Simulation summary

At the rVV10 level, monoclinic SnZnS2 in Pm (-1% uniaxial strain along [100]) shows a volume of 25.8 Å³ per atom.